## monoclinic Al2Ga3N3As2 (C2, #5)
HSE06 hybrid DFT results
mean distance from Ga to its 2 nearest neighbours: 2.018 Å
mean distance from Al to its 2 nearest neighbours: 1.908 Å